{"formula": "the gas-phase ligand exchange InCp + AlH3 → InH + AlH2Cp", "xc": "ωB97M-V//ωB97X-D3(BJ)", "remark": "not checked against measurements", "heat of reaction ΔH at 298 K [kJ/mol]": 76.3, "reaction free energy ΔG at 100 °C and 1 bar [kJ/mol]": 70.8, "reaction free energy ΔG at 200 °C and 1 bar [kJ/mol]": 69.6, "reaction free energy ΔG at 300 °C and 1 bar [kJ/mol]": 68.4, "reaction free energy ΔG at 400 °C and 1 bar [kJ/mol]": 67.2}
{"formula": "amorphous In-Ga-Zn oxide (In:Ga:Zn = 2:1:3)", "case": "O atom (neighbours Zn at 1.96 Å (which has 4 O), Zn at 1.98 Å (4 O), Zn at 2.15 Å (4 O), In at 2.22 Å (6 O); H at 2.28 Å; 2.28 Å from the defect) at interstitial H (charge 0; as H on metal; nearest metals Zn at 1.7 Å, In at 2.0 Å, Zn at 2.8 Å, Zn at 2.9 Å and Zn at 3.0 Å)", "xc": "LAK on r2SCAN geometries", "remark": "a learned potential made the glass; the structure isn't a minimum in HSE06; this form is never the stable one in HSE06", "spin-up minus spin-down s-electron count in the atomic PAW sphere [electrons]": 0.005, "p-projected spin density integrated over the atomic PAW sphere [electrons]": 0.143}
{"formula": "gaseous FeF2(CO)3⁺", "case": "sextet, cation of: tricarbonyldifluoroiron", "xc": "ωB97X-D3(BJ)", "remark": "a ground state's spin is unsure", "Fe–F interatomic distance (central atom to ligand) [Å]": 1.739, "shortest central atom–ligand distance d(Fe–C) [Å]": 2.288, "center-to-ligand d_max(Fe–C) [Å]": 2.333, "smallest angle subtended at iron by two bonded carbon atoms [deg]": 87, "largest angle subtended at Fe by two C atoms [deg]": 174, "minimum C-Fe-F angle [deg]": 91}
{"formula": "Mo(110), with half a layer of O in threefold hollows (2×1)", "case": "one impact of a neutral 25 eV Ar atom, incident along the normal, aimed at a point 0.1 Å from the highest Mo atom, on a line that passes 1.77 Å from O 1.1 Å above the top and 1.78 Å from O 1.1 Å above the top, slab at 0 K, at the moment of the greatest force on the projectile", "xc": "r2SCAN molecular dynamics", "remark": "one trajectory, not a mean", "projectile force F_proj [eV/Å]": 56.6, "distance between the projectile and the nearest Mo atom [Å]": 1.58, "projectile depth coordinate measured from the host's highest atom (positive into the solid) [Å]": -1.47, "E_kin,proj [eV]": 2.65}
{"formula": "InGaZnO4 (amorphous, low density, 4.75 g/cm³)", "case": "Zn atom (bonded to 4 O at 1.90 to 2.10 Å), melt-quench model no. 4, without defects", "xc": "HSE06 on r2SCAN geometries", "remark": "such values missed their lab check; a learned potential made the glass", "⁶⁷Zn quadrupolar coupling constant C_Q [MHz]": 16.7}
{"formula": "fluorinated α-Al2O3(0001), with 15.3 bridging F per nm², after replacing 2.2 O per nm² by 2 F each", "case": "1.37 nm² cell", "xc": "r2SCAN+rVV10", "remark": "a rebuilt layer, which a real surface needn't reach; from a provisional projection", "mean ICOHP of the intact back bonds to F before the modification (lifted surface Al bonded to 2 F of the added atoms) [eV]": -5.29, "mean ICOHP of the intact back bonds to F after the modification (lifted surface Al bonded to 2 F of the added atoms) [eV]": -5.13}
{"formula": "layer of atomic H on the Rh(111) surface", "case": "H coverage of 14.2 atoms/nm²", "xc": "rev-vdW-DF2", "remark": "this method missed its lab check on pure metals", "mean adsorption energy per H atom (H taken from gaseous ½ H2, negative if exothermic) [eV]": -0.49}
{"formula": "clean Si(001)-2×1 with rebonded SB steps", "case": "reaction Ge2H6(g) → Ge2H5* + H* (dissociative adsorption) at two neighbouring rebonded atoms at a step's foot (bare Si and bare Si), 4.73 nm² cell", "xc": "RPBE//r2SCAN+rVV10", "remark": "r2SCAN+rVV10 missed its lab check on barriers; a structure isn't fully relaxed; its electronic state is in doubt; the steps were kept buckled, though a level form with spins is lower in some methods", "reverse reaction barrier [eV]": 2.08}